First-principles data

Crystal & Symmetry & Case & Theory & Remark & Result \\
\hline
Al & Fm-3m & free-standing 0.23 nm thick (111) film, 1 atomic layer, 300 K, current along [10-1] & PBEsol on rescaled r2SCAN geometries & not checked against measurements & ballistic-limit G/W 6.44 G₀/nm; G_ballistic/A 2.15 ×10¹⁵ S/m²; ballistic conductance per unit area relative to bulk 1.48; conductivity normalised by its bulk value at the same constant τ 1.33 \\
enol-Hacac(ads) on pristine GaN(10-10) & - & adsorbed without dissociation, 1.01/nm² & RPBE-D3//r2SCAN+rVV10 & not checked against measurements; at best metastable, as a reacted form is lower in r2SCAN+rVV10 & energy of adsorption, negative when adsorption is favorable -1.97 eV \\
CH3C(O)CC(CH3)O adsorbate on the Al/Ni-terminated NiAl(110) facet & - & - & optB88-vdW//rev-vdW-DF2 & the same calculation in rev-vdW-DF2 missed its lab check & E_f [CH4(g)/H2O(g)/H2(g) reference] 4.02 eV \\
bare Cu(111) & - & TaCl5 adsorbed on a full inhibitor layer of butanethiol (bound by BuSH → C4H9S* + ½ H2; 6.1 per nm²), 1.48 nm² cell, gas at 10 Pa & transition-state theory on r2SCAN+rVV10 & not checked against measurements; with estimated vibrations & log10 of the equilibrium fractional coverage by the intact molecule at 400 °C, ignoring reactions -9.9 \\
Sn at the Mo(110)/α-quartz SiO2(0001) coincidence interface with O-terminated SiO2 & - & 1.19 nm² of interface per solute atom, surface cell ratio 17:6, relative rotation 4.7°, residual SiO2 strain -0.9% / -4.3% & PBEsol & the same calculation in r2SCAN missed its lab check; an idealized interface, with no sites tried inside the SiO2; the partner has distorted; the conductor would break within itself first; the fracture surfaces are metastable; the bare oxygen-rich face may have a lower form & effect of solute on work of separation, per solute atom, Rice-Wang (positive = cohesion-enhancing, negative = embrittling), Mo-side fracture surface carrying the solute -3.06 eV \\
Si dangling bond (backed by three O) with added H near the interface of SiO2 on Si(111) & - & 4.8 angstroms inside the SiO2 (amorphous) from interface 2 & r2SCAN & one site in one model; a lower structure may be missing; the same calculation in HSE06 missed its lab check & reaction energy ΔE for passivation with a reservoir of H2 molecules (Fermi level in the middle of the silicon band gap, negative when exothermic) -1.95 eV \\
pristine (001) facet of C54-type TiSi2 & - & C atom (bonded to O and W, and to 2 Si and Ti of the surface; one of 2 alike) of intact adsorbed W(CO)6, θ = 0.64 nm⁻² & r2SCAN+rVV10 & the thin slab distorts; the surface is metastable, as it has a lower form; at best metastable, as a reacted form is lower & C–O bond length 1.40 angstrom; C–W bond length 2.32 angstrom; distance from C to the nearest surface Si atom 1.90 angstrom; maximum C–Si bond distance to the substrate 1.98 angstrom; C–Ti bond length to the surface 2.18 angstrom; height relative to the topmost heavy atom of the surface before adsorption 1.2 angstrom \\
tetragonal NbAl3 & I4/mmm & randomly distributed Al vacancies, tetragonal D022, Al-site defect fraction 16%, equivalent to 12.0 in every 100 lattice sites & r2SCAN on PBEsol geometries & the lattice partly rebuilt itself on relaxing; a cell changed shape, which a film might not allow; not fully relaxed & Fermi-level DOS per atom 0.46 states/(eV atom) \\
aqueous-phase oxidation of SiH2(OH)-Si(SiH3)3 (a model cluster for silicon) by HO2⁻ at the Si-Si bond & - & 3 extra explicit H2O, [etchant] = 1 M, multistep oxidation pathway & ωB97M-V/SMD//B3LYP-D4 & this method missed its lab check; the change with temperature is unreliable & effective activation Gibbs energy at 80 °C (maximum rise above the lowest preceding minimum, reactants included) 34.2 kJ mol⁻¹; log10 of the pseudo-first-order Eyring rate constant per bond in s⁻¹ at 80 °C and 1 mol/L etchant 7.8 \\
cubic zinc-blende AlN with 25% of the cations substituted by Ca and 25% by Ti & - & zero pressure, one Al24Ca12Ti12N48 SQS & HSE06 on r2SCAN+rVV10 geometries & this method missed its lab check & calculated bandgap (counting any defect levels) 1.9 eV \\
diamond-cubic Ge & - & Mo_Ge, best-case growth conditions for incorporation, μ_Mo = -0.43 eV and μ_Ge = 0 eV with the elemental standard states as zero & r2SCAN with HSE06 band edges & an unsure finite-size correction; the defect may not keep this charge in a larger cell; not checked against measurements & formation energy E_f of the defect with charge -2 for a Fermi level at the top of the valence band 4.59 eV; formation energy E_f of the defect with charge -3 for a Fermi level at the top of the valence band 6.02 eV \\
peroxide-type STH defect (q = +2) in a-InGaZnO (In/Ga/Zn = 3/1/2) & - & charge +2, as a peroxide ion, with O bonded to Zn at 1.95 Å, Zn at 2.11 Å, and O bonded to Ga at 1.87 Å, Zn at 2.10 Å & r2SCAN & a learned potential made the glass; the holes would rather be in the valence band & O–O bond distance 1.504 angstrom; highest defect-mode frequency in the harmonic, fixed-host approximation 811 cm^-1; average net Bader charge on that O -0.72 e \\
amorphous 1:4:1 indium-gallium-zinc oxide & - & O atom (bonded to 3 Ga at 1.83 to 1.98 Å), quenched sample no. 1, free of defects & HSE06 on r2SCAN geometries & such values missed their lab check; a learned potential made the glass & ¹⁷O quadrupolar coupling constant C_Q 5.08 MHz \\
Ti5Si3 & P63/mcm & W on Ti's site, the lowest of the inequivalent sites & optB86b-vdW on r2SCAN geometries & not checked against measurements & dissolution energy of W with elemental bulk W and Ti as reference states 0.54 eV \\
Ru(0001), with a quarter layer of O in hcp hollows (2×2) & - & surface Ru atom (bonded to O and 9 Ru, and to O of the adsorbate; 1.1 Å below the adsorbate-free surface's top heavy atom) beside intact adsorbed Si(OEt)4, coverage 0.99 per nm² & PBEsol ΔSCF on r2SCAN+rVV10 geometries & its lab check passed, but had no case like this & Fermi-referenced Ru 3d5/2 XPS binding energy calibrated to a single measured peak 280.15 eV; XPS chemical shift of Ru 3d5/2 from the substrate component 0.16 eV \\
one K atom on defect-free freestanding single-layer 1H-WS2 & - & at the top of the penetration barrier & r2SCAN+rVV10 & - & deformation energy, E_def, of the 2D sheet 9.01 eV \\
dissociation of adsorbed Al(CH3)3Cl into adsorbed Al(CH3)3 and Cl on W(110) & - & - & RPBE//rev-vdW-DF2 & this method puts whole depositions too far uphill; a bond is so stretched that an adsorbate may be little more than its pieces & energy change of the surface reaction, each species adsorbed on its own 0.09 eV \\
gas-phase dissociative electron attachment e⁻ + SeH(NEtMe) → SeH + NEtMe⁻ & - & - & CCSD(T)//ωB97X-D3(BJ) & not checked against measurements & 0 K thermochemical threshold energy 1.41 eV \\
amorphous In2O3 & - & O atom (bonded to 3 In; 3.07 Å from the defect) (the higher in coupling of 2 such) at an O vacancy holding one H (charge +1; as H on metal; the missing O was bonded to 4 In; nearest metals In at 1.9 Å, In at 2.2 Å, In at 2.3 Å, In at 2.5 Å and In at 3.7 Å) & r2SCAN & such values missed their lab check; a learned potential made the glass & ¹⁷O quadrupolar coupling constant C_Q 5.49 MHz; quadrupolar asymmetry 0.53 \\
clean RuAl(110) surface & - & surface Al atom (bonded to 6 Ru and 4 Al, and to B of the adsorbate; level with the adsorbate-free surface's top heavy atom) beside intact adsorbed BH3, θ = 1.00 nm⁻² & RPBE ΔSCF on r2SCAN+rVV10 geometries & its lab check passed, but had no case like this; partly dissociated, with a bond stretched by over 18%; its calibration, in a metal, may not carry over & Fermi-referenced Al 2p3/2 XPS binding energy calibrated to a single measured peak 71.99 eV \\
Cu at the Σ3 (111)[1-10] symmetric tilt grain boundary (coherent twin) in fcc Rh & - & substituting for Rh, 5.33 solute atoms per nm² & PBEsol + Landauer transport & the same calculation in r2SCAN missed its lab check on pure metals' clean boundaries; may not be converged & solute-induced increase in specific grain boundary resistance 0.259 fΩ m²; resistance-area product 0.337 fΩ m²; average probability of electron reflection 42.6 %; Landauer conductance per unit cross-sectional area 1.264 ×10¹⁵ S/m² \\
neutral loss of CoBr from rearranged gaseous CoOBr⁺ yielding O⁺ & - & - & ωB97M-V//ωB97X-D3(BJ) & not checked against measurements; unsure, as CCSD(T) disagrees & reaction energy for dissociation at 0 K 7.62 eV \\
gas-phase ion-pair formation e⁻ + SiF3(NHMe) → SiF2(NHMe)⁺ + F⁻ + e⁻ & - & - & CCSD(T)//ωB97X-D3(BJ) & not checked against measurements & 0 K thermochemical threshold energy 10.98 eV \\
dried amorphous SiO2 surface with strained, exposed Si and a free OH density of 1.4 nm⁻² & - & surface O atom (bonded to 2 Si, and to Hf of the adsorbate; 0.8 Å below the adsorbate-free surface's top heavy atom) beside intact adsorbed Hf(OMe)4, θ = 0.69 nm⁻² & r2SCAN+rVV10 & one small patch, and a learned potential made the glass; the surface is metastable, as it has a lower form; at best metastable, as a reacted form is lower & shortest O–Si bond 1.67 angstrom; longest O–Si bond length 1.88 angstrom; surface–adsorbate O–Hf bond length 2.07 angstrom \\
bare Mo(110) & - & surface Mo atom (bonded to H and 10 Mo, and to C of the adsorbate; level with the adsorbate-free surface's top heavy atom) beside the adsorbed product of the step OMe* → H2C=O* + H* (earlier: OMe is adsorbed alone), coverage 0.89 per nm² & r2SCAN on r2SCAN+rVV10 geometries & the product may have lower forms & Q_Bader of Mo (ground state) 0.13 e; Q_Bader of Mo (final state, incl. core-hole charge) -0.30 e \\
amorphous In-Ga-Zn oxide (In:Ga:Zn = 5:1:6) & - & O atom (neighbours Zn at 1.98 Å (which has 4 O), Zn at 2.00 Å (4 O), In at 2.14 Å (4 O), In at 2.23 Å (6 O); 3.18 Å from the defect) at an O vacancy (charge +1; the missing O was bonded to 2 In and 2 Zn; nearest metals In at 1.7 Å, In at 2.1 Å, Zn at 2.4 Å, Zn at 2.7 Å and Zn at 2.9 Å) & LAK on r2SCAN geometries & not checked against measurements; a learned potential made the glass; it may ionize in a larger cell; this form is never the stable one in HSE06 & one-third of the trace of the ¹⁷O hyperfine tensor -50.1 MHz; ¹⁷O HFC tensor principal value of least magnitude -38.7 MHz; principal value of A(¹⁷O) with the second-largest magnitude -38.8 MHz; ¹⁷O HFC tensor principal value of greatest magnitude -72.9 MHz \\
P21/c ZrO2 co-doped with 3.12% Gd and 3.12% Sc on the cation sublattice, charge-compensated by vacancies on 1.56% of O sites & - & zero pressure, one Zr30GdScO63 SQS & HSE06 on r2SCAN+rVV10 geometries & not checked against measurements; 4f levels left out & HOMO offset relative to the polar orthorhombic Pca2_1 phase, with levels aligned at the anions -0.03 eV; conduction band edge relative to that of the polar Pca21 phase, with levels aligned at the anions 0.14 eV \\
reaction AlI* → Al* + I* on the Al/Ir-terminated IrAl(110) surface & - & - & optB88-vdW//rev-vdW-DF2 & the same calculation in rev-vdW-DF2 missed its lab check & Ea from the adsorbed reactant 0.61 eV; apparent activation barrier, referenced to the gas-phase reactant -2.72 eV \\
monoclinic ZnGaInO4 & P2/m & O_i-Ga_Zn pair, Ga and Zn ordered in rows, charge 0, spin 1/2, about C1 symmetry, nucleus: Zn with 6 O at 2.00 to 2.29 Å, 2.29 Å from the atom with the most spin & PBEsol on HSE06 geometries & this charge is never the stable one & ⁶⁷Zn electric quadrupole coupling e²qQ/h -10.3 MHz; spin-up minus spin-down electron count in the atom's Voronoi cell 0.026 electrons \\
wurtzite-structure GaN with 8.33% of its cation sites occupied by Lu & - & cell and ions relaxed to zero stress, one Ga44Lu4N48 SQS cell, single ferroelectric domain & r2SCAN+rVV10 & - & clamped-ion piezoelectric coefficient e33 -0.86 C/m²; e33, ionic part 1.90 C/m²; C33 at fixed internal atomic coordinates 431 GPa \\
HF2⁻-induced splitting of the Si–Si linkage in SiH(SiH3)2-SiH3 (a molecular model of silicon) in water with NH4⁺ present & - & 3 more waters included explicitly, 1 mol dm⁻³ etchant with its components already associated, proceeds associatively & LC-ωPBE-D3(BJ)/SMD//B3LYP-D4 & this method missed its lab check & effective activation Gibbs energy at 25 °C (maximum rise above the lowest preceding minimum, reactants included) 134.2 kJ mol⁻¹; log10 of the reaction rate per bond in 1/s from the Eyring equation at 25 °C with the preassociated etchant complex at 1 M -10.7 \\
zinc-blende GaP & F-43m & interstitial Ga, charge 0, spin 1/2, about Cs symmetry, nucleus: Ga with 4 P at 2.33 to 2.38 Å, 2.93 Å from the atom with the most spin & HSE06 & this charge is never the stable one; the state is in doubt & spin-up minus spin-down electron count in the atom's Voronoi cell 0.022 electrons; s contribution to the site's PAW-sphere spin magnetisation 0.004 electrons; site-projected net spin of p character (PAW sphere) -0.002 electrons; integrated d spin density inside the atomic PAW sphere 0.012 electrons \\